Formula	Symmetry	Case	Method	Result
Al<sub>2</sub>B<sub>2</sub>N<sub>3</sub>P	Cm	(010) facet, 5.4 Å thin film	DFT (PBE)	surface energy γ 1.11 J/m2
Pd<sub>3</sub>In	Pm-3m	(111) facet, 9.1 Å thin film	DFT (LDA)	surface energy γ 1.48 J/m2
SnC<sub>3</sub>Si<sub>12</sub>	P3m1	-	vdW-DF2	calculated bandgap energy 0.00 eV
CsHF<sub>2</sub>	-	(100) thin film, approximately 9 Å thick, indexed in the unit cell of the ordered structure	hybrid DFT (HSE06)	calculated minimum direct band gap 8.106 eV